| compound | symmetry | system | theory | result |
|---|---|---|---|---|
| Zr$_{2}$N$_{2}$Po | No. 11 | - | DFT-r2SCAN | bulk modulus 103 GPa |
| KBiTe2 | R-3m | - | the study of doping limits (r²SCAN+rVV10, against HSE06's band edges) | p-type doping limit above the valence-band top 0.47 eV; n-type doping limit below the conduction-band bottom 0.04 eV |
| Mg63Zn8GeN48 | Cm | - | DFT-r2SCAN | net magnetic moment 0.0 μB/atom |
| PdTi$_{11}$O$_{24}$ | No. 21 | - | DFT-HSE06 | volume 11 Å³/atom |
| Zn2(NH2)F3 | C2 | (100) surface | DFT-r2SCAN | surface energy 0.3 J/m2 |
| Ag$_{2}$CdSiSeS$_{3}$ | No. 8 | - | DFT-r2SCAN | density 4.79 g/cm³; energy above competing phases 25 meV/atom; cohesive energy 3.39 eV/atom |
| AlIr$_{2}$O$_{6}$ | No. 65 | - | DFT-r2SCAN | volume 10 Å³/atom |
| LiMgInF6 | P321 | - | DFT-r2SCAN | shear modulus 37 GPa; Young's modulus 94 GPa |